Os4FeGa5 (P4/mmm) / r2SCAN meta-GGA / E_form: 0.05 eV atom⁻¹
TiAsO4F (C2/m) / HSE06 hybrid DFT / E_form: -2.31 eV atom⁻¹
Pb2AlTaO6 (P4/mmm) / r2SCAN meta-GGA / E_form: -2.46 eV atom⁻¹
Ba2BiVN4 (P4mm) / rev-vdW-DF2 / E_form: -0.53 eV atom⁻¹
Ti5Cu3Al2 (P3m1) / PET-OMat-S (machine-learned potential) / E_form: -0.05 eV atom⁻¹
Mo3Hg (Pm-3n) / MS-B86bl / E_form: 0.33 eV atom⁻¹
Hf2TiPd4Bi4 (Pm) / r2SCAN meta-GGA / E_form: -0.40 eV atom⁻¹
MoVGaC (P-3m1) / PET-OMat-S (machine-learned potential) / E_form: -0.34 eV atom⁻¹
digallium pentatelluride (C2/c) / r2SCAN+rVV10 / E_form: -0.28 eV atom⁻¹
NiPtSi2 (Pmc2_1) / vdW-DF-C09 / E_form: -0.60 eV atom⁻¹
Nb5Au (C2/m) / HSE06 hybrid DFT (remark: doubtful: it includes the strain energy of another functional's geometry) / E_form: -0.06 eV atom⁻¹
Au4In3Sn3Sb2 (R3m) / optB88-vdW (remark: doubtful: it includes the strain energy of another functional's geometry) / E_form: -0.02 eV atom⁻¹